Computed values

1. hexagonal GdH3 (P-3c1, no. 165), (0001) slab, terminated by 3 H over H: r²SCAN surface formation energy 0.6 J/m^2
2. NiPt (I41/amd), (001) surface, ending in NiPt over NiPt: r²SCAN surface formation energy 2.2 J/m^2
3. Dy2O2(CN2) (P-3m1, no. 164), (10-10) slab, terminated by a half layer of CN2 over DyO: r²SCAN surface formation energy 1.2 J/m^2
4. La3Ni4Si4 (Immm, no. 71), (114) slab, terminated by Si over Si and LaNi: r²SCAN surface formation energy 1.1 J/m^2
5. LiNb3O8 (P21/c), (101) surface, ending in 4 O over 4 O and LiNb3: r²SCAN surface formation energy 0.9 J/m^2
6. CsNaMoO4·2H2O (P2_12_12_1, no. 19), (010) slab, terminated by a half layer of O over H, a half layer of O and MoOH: r²SCAN surface formation energy 0.4 J/m^2
7. W2O2(PO4)(P2O7) (P-1, no. 2), (001) slab, terminated by O over O and WO2: r2SCAN+U surface formation energy 0.7 J/m^2
8. Sr2InAlS5 (Cmc2_1, no. 36), (010) slab, terminated by InS over S: r²SCAN surface formation energy 0.6 J/m^2